| crystal | space group | case | theory | remark | result |
|---|---|---|---|---|---|
| rock-salt yttrium(III) phosphide | - | - | r2SCAN + Boltzmann transport with electron-phonon scattering | this method missed its lab check on Hall coefficients for a constant mean free path | ordinary R_H (295 K, B → 0) -20.7 ×10⁻¹⁰ m³/C; phonon-limited μ_H(295 K) 55 cm² V⁻¹ s⁻¹ |
| surface reaction Al(CH3)ClF_ads → AlClF_ads + CH3_ads on RuAl(100), Al termination | - | - | optB88-vdW//rev-vdW-DF2 | the same calculation in rev-vdW-DF2 missed its lab check; no saddle, as the path falls straight to the products | ΔE_max of the proposed path vs. adsorbed reactant 1.05 eV; energy of the highest point on the proposed path relative to the gas-phase reactant -1.33 eV |
| Zn_Al substitution at the Σ3 (112)[1-10] STGB in CsCl-type NiAl | - | 1.24 solute atoms per nm² | PBEsol + Landauer transport | the same calculation in r2SCAN missed its lab check on pure metals' clean boundaries; may not be converged | change in specific resistance relative to the clean grain boundary 0.004 fΩ m²; specific resistance 0.284 fΩ m²; mean electron reflectivity 23.0 %; Landauer conductance per unit area 0.8093 ×10¹⁵ S/m² |
| single Ta atom on freestanding pristine monolayer InSe | - | - | HSE06+rVV10 on r2SCAN+rVV10 geometries | not checked against measurements; the atom pulls one of the sheet's from its place | ΔE‡ for passage through the sheet, relative to the landing site 0.92 eV |
| free pair of neutral lithium and tantalum atoms | - | lowest electronic state found, spin-unrestricted | scalar-relativistic MP2 | unlike r2SCAN's | N↑ − N↓ at 0.4 Å separation 0.00; N↑ − N↓ at 1.6 Å separation 0.00 |
| gas-phase dissociative ionization e⁻ + HNEtMe → NHEt⁺ (rearranged) + CH3 + 2 e⁻ | - | parent molecule: ethylmethylamine | PBE0-D3(BJ)//ωB97X-D3(BJ) | - | thermochemical threshold at 0 K 8.71 eV |
| (H2)_i in low-density a-InGaZnO4 (ρ = 4.75 g cm⁻³) | - | mean over sites beside voids | HSE06 (relaxed in HSE06) + transition-state theory with r2SCAN prefactors | a learned potential made the glass; not checked against measurements | log10 of the lowest-barrier hop rate per second, H2 → H on metal + hydroxyl, charge 0, 100 °C 6.9; log10 of the lowest-barrier hop rate per second, H2 → H on metal + hydroxyl, charge 0, 250 °C 8.2; log10 of the lowest-barrier hop rate per second, H2 → H on metal + hydroxyl, charge 0, 400 °C 8.8 |
| alpha-cristobalite SiO2 (101) surface carrying 4.9 × 10¹⁴ single silanols/cm² | - | band of the O-H stretch of OH bonded to Si (one mode per cell) at the reacting site after the step O-H* + SiMe3Cl → O-SiMe2Cl* + CH4, 1.6 nm² cell | rev-vdW-DF2 | not checked against measurements; the product may have lower forms | IR intensity per cell with the field normal to the surface 10 km/mol |
| I transfer from Al(CH3CH(CH2)CH3)3I* to the Al-terminated γ-TiAl(110) surface to give Al(CH3CH(CH2)CH3)3* and I* | - | - | optB88-vdW//rev-vdW-DF2 | the same calculation in rev-vdW-DF2 missed its lab check | intrinsic activation energy of the surface step, from the adsorbed reactant 0.21 eV |
| NiSi(010) (clean surface, Pnma indexing, b = shortest axis) | - | surface Ni atom (bonded to 4 Si, and to C and Ga of the adsorbate; 0.5 Å above the adsorbate-free surface's top heavy atom) beside intact adsorbed GaMe3, coverage 0.89 per nm² | r2SCAN ΔSCF on r2SCAN+rVV10 geometries | its lab check passed, but had no case like this; the thin slab distorts; the surface is metastable, as it has a lower form; its calibration, in a metal, may not carry over; at best metastable, as a reacted form is lower | nickel 2p3/2 electron binding energy below the Fermi level after calibration against a single experimental peak 853.05 eV |
| amorphous HfO2 surface bearing 6.7 OH groups per nm² | - | reaction [C4H9S]* + MoO2Cl2 → Cl* + [C4H9S]MoO2Cl at a full inhibitor layer of butanethiol (bound by BuSH + OH* → C4H9S* + H2O; 3.3 per nm²), less one molecule per cell,, 1.19 nm² cell | ωB97M-V//r2SCAN+rVV10 | not checked against measurements; one patch of a glass that a learned potential made | energy of the adsorbed products relative to the separated reactants -1.02 eV; reaction energy between isolated reactants and isolated products 0.22 eV |
| Ru(0001)-p(2×2)-O (θ = 1/4, hcp sites) | - | surface Ru atom (bonded to O and 9 Ru, and to F of the adsorbate; 1.2 Å below the adsorbate-free surface's top heavy atom; one of 3 alike) beside reacted NF3 (split into FN (on Ru) and 2 × F (on Ru)), coverage 0.99 per nm² | RPBE ΔSCF on r2SCAN+rVV10 geometries | its lab check passed, but had no case like this; other products may be lower | ruthenium 3d5/2 electron binding energy below the Fermi level after calibration against a single experimental peak 280.23 eV; ruthenium 3d5/2 core-electron binding energy shift (ΔCEBE) from the same level in the substrate 0.23 eV |
| a-InGaZnO (In:Ga:Zn = 1:4:1) | - | O atom (bonded to 1 In and 2 Ga; 2.85 Å from the defect) at an O vacancy holding one H (charge +1; as H on metal; the missing O was bonded to 1 In and 2 Ga; nearest metals Ga at 1.9 Å, In at 2.5 Å, Ga at 2.9 Å, Ga at 2.9 Å and Ga at 3.3 Å) | HSE06 on r2SCAN geometries | such values missed their lab check; a learned potential made the glass | ¹⁷O C_Q 4.60 MHz |
| CHF3 on Rh(111) | - | - | r2SCAN+rVV10//rev-vdW-DF2 | the same calculation in rev-vdW-DF2 missed its lab check; the slab's lower magnetic state isn't used | E_ad (negative = bound) -0.28 eV; formation energy relative to HF(g), CH4(g) and H2(g) 1.84 eV |
| gaseous Ge(CH2tBu)Cl3 | - | name: trichloro(neopentyl)germane | B2GP-PLYP-D3(BJ)//ωB97X-D3(BJ) | not checked against measurements; the ion is at best metastable | ionization energy (adiabatic) 9.81 eV |
| HfO2:In (Pca2₁, 6.25% cation-site substitution, 1.56% of O sites vacant for charge balance) | - | (111) film at +2% biaxial strain, one quasi-random Hf30In2O63 cell | r²SCAN | not checked against measurements | a-axis lattice parameter 5.304 Å; unit-cell dimension along the b axis 5.081 Å; c 5.102 Å |
| the reaction Co(iPr-amd)2(g) + Si2H6(g) → CoSi2(s) + 2 CH3CCH(g) + 4 CH3CN(g) + C2H4(g) + 8 H2(g) | - | iPr-amd: N,N'-diisopropylacetamidinate | rev-vdW-DF2 | this method missed its lab check, putting depositions too far uphill | ΔE_el for the reaction 8.48 eV; reaction free energy ΔG(T = 200 °C, p_i = 1 bar for each gas) -2.26 eV; reaction free energy ΔG(T = 300 °C, p_i = 1 bar for each gas) -4.12 eV; reaction free energy ΔG(T = 400 °C, p_i = 1 bar for each gas) -5.99 eV |
| diamond cubic elemental silicon | Fd-3m, #227 | beryllium substitutional (BeSi) | HSE06 | - | distance between Be and its nearest neighbor Si in the 0 charge state 2.18 Å; beryllium displacement from the lattice site in the 0 charge state 0.04 Å; distance between Be and its nearest neighbor Si in the -1 charge state 2.20 Å; beryllium displacement from the lattice site in the -1 charge state 0.01 Å |
| Ti/C co-substituted wurtzite AlN (8.33% of cation sites Ti, 8.33% of anion sites C) | - | stress-free, one quasi-random Al44Ti4C4N44 cell | PBEsol | the same calculation in r2SCAN+rVV10 missed its lab check | square of the thickness-mode electromechanical coupling factor k_t 10.2 % |
| wurtzite gallium mononitride | - | pair made of a nitrogen vacancy defect and indium incorporated on the gallium sublattice (VN–InGa), net spin 0 μB at charge +3 and 1 μB at charge +2 | HSE06 + one-dimensional multiphonon theory | the repulsion is overstated; depends on where the coupling is taken; such values missed their lab check badly, and real capture can be far faster | hole trapping cross-section at 300 K, direct multiphonon mechanism, trap charge +2 before capture 2.6e-23 cm²; hole trapping cross-section at 450 K, direct multiphonon mechanism, trap charge +2 before capture 6.3e-22 cm²; hole capture coefficient C_p at 300 K by direct multiphonon capture, initial charge state +2 2.6e-16 cm³/s; activation energy of the hole capture cross section near 300 K for charge state +2 0.24 eV |
| SiO2 film on the Si(001) substrate in model 2 | - | regular Si-Si bond with added 2 H (charge 0; 1.3 Å into the Si from the interface; nearest its centre are Si at 0.7 Å, Si at 1.7 Å and O at 1.9 Å) in a stack | PBEsol on HSE06 geometries | atoms' shifts narrowly missed their lab check; one small model of the interface; atoms move off their sites; the named bond stays whole, and another breaks | initial-state O 1s XPS shift produced by the defect at a single atomic site 4.2 Å from its center 0.01 eV; defect-induced Si 2p XPS binding energy shift in the initial-state approximation, averaged over 2 atoms located 4.4 Å from the center of the defect 0.01 eV; initial-state Si 2p XPS shift produced by the defect at a single atomic site 4.5 Å from its center -0.16 eV; initial-state O 1s XPS shift produced by the defect at a single atomic site 5.0 Å from its center 0.03 eV; initial-state Si 2p XPS shift produced by the defect at a single atomic site 5.0 Å from its center -0.14 eV; initial-state Si 2p XPS shift produced by the defect at a single atomic site 5.1 Å from its center 0.03 eV |
| polar orthorhombic (Pca21) HfO2 with Ca on 3.12% of the cation sites and Nb on 6.25% of the cation sites | - | stress-free, one quasi-random Hf29Nb2CaO64 cell | r2SCAN+rVV10 | - | V per cation 33.12 Å3; average anion off-centring along the polar direction, relative to the fluorite sites 0.288 Å |
| Ge(GeH3)2(OH)-H + HO2⁻ reaction (aqueous Ge–H oxidation, Ge cluster model) | - | 3 further explicit waters, etchant at 1 mol/L, one-step oxidation | PBE0-D3(BJ)/SMD//B3LYP-D4 | this method missed its lab check; the change with temperature is unreliable; B3LYP-D4 and ωB97M-V disagree, so the saddle may be misplaced; ωB97M-V's barriers for Ge and SiGe are far above those from measured etch rates | log10(k_Eyring/s⁻¹) per bond at 80 °C with 1 mol/L etchant -3.3 |
| TiN (100), bare | - | reaction aniline → C6H6N* + H* (by C-H scission, on the surface's metal atoms), 1.16 nm² cell | RPBE//r2SCAN+rVV10 | not checked against measurements | reaction energy before product desorption, relative to the separated reactants, with the surface annealed 0.92 eV |
| the gas-phase dissociation 2-C4F8 → CF3CFCCF3 + F | - | parent molecule: (E)-octafluoro-2-butene | r2SCAN-D4//ωB97X-D3(BJ) | not checked against measurements | dissociation energy at 0 K 4.93 eV |
| reactant complex of the gas-phase reaction Hf(N(CH3)2)3Cp + Si(OH)(NH2)3 → Hf(OSi(NH2)3)(N(CH3)2)3 + CpH | - | singlet; second reactant: a molecular model of a silanol on nitride; surface modeled: silicon nitride | PW6B95-D3(BJ)//ωB97X-D3(BJ) | not checked against measurements | H(298 K) − ΣH(free reactants, 298 K) -37.8 kJ/mol |
| 180° domain wall on (010) in ferroelectric orthorhombic Pca2_1 HfO2 with Ti substituted for Hf at the wall | - | with the tetragonal pattern kept and the polar layers in register, charge 0, defect at (0, 0, 0) of the non-polar parent's cell, one defect per 53 Å² of wall | HSE06 on r2SCAN+rVV10 geometries | not checked against measurements | binding energy of the defect to the domain wall, positive for attraction 0.372 eV; unsigned energy difference of the defect between the two domains 0.000 eV |
| amorphous oxide of In and Ga in the atomic ratio 3:1 | - | O atom (bonded to 2 In and 1 Ga at 1.85 to 2.26 Å), defect-free, quenched sample 3 | r2SCAN with semicore states | such values missed their lab check; a learned potential made the glass | ¹⁷O C_Q -3.01 MHz |
| RuSi | Pm-3m | off-center O on Ru's site | PBEsol + defect scattering theory | not checked against measurements; may not be converged with the cell's size | residual resistivity per atomic percent in the dilute limit 11.0 μΩ cm per at.% |
| polar orthorhombic (Pca21) HfO2 with Pb on 9.38% of the cation sites and compensating vacancies on 4.69% of the O sites | - | stress-free, one quasi-random Hf29Pb3O61 cell, uniform polarization reversal with oxygen crossing the cation planes, through Pbcm | LDA | not checked against measurements | activation barrier for ferroelectric switching 122.8 meV per formula unit; energy of the switched state referenced to the as-built state, dopants staying on the same sites 0.4 meV per formula unit; half the switched polarization along c 61.9 μC cm⁻² |
| gaseous ZrCl3(OAc) | - | name: (acetato)trichlorozirconium | ωB97X-D3(BJ) | - | shortest centre–ligand Zr–Cl bond distance 2.322 Å; max. central atom-ligand distance d(Zr-Cl) 2.336 Å; shortest centre–ligand Zr–O bond distance 2.153 Å; max. central atom-ligand distance d(Zr-O) 2.209 Å; smallest Cl–Zr–Cl bond angle 103 deg; maximum bond angle θ(Cl-Zr-Cl) 114 deg |
| wurtzite AlN co-doped with Mg (16.7% of cation sites) and Si (16.7% of cation sites) | - | stress-free, one quasi-random Al32Mg8Si8N48 cell, uniform polarization reversal through the layered hexagonal structure | LDA | the same calculation in r2SCAN+rVV10 missed its lab check; real films switch at far lower fields | intrinsic E_c from the steepest slope of the path (forward) 29.3 MV/cm; ideal coercive field from the steepest point of the switching energy profile, backward 29.2 MV/cm |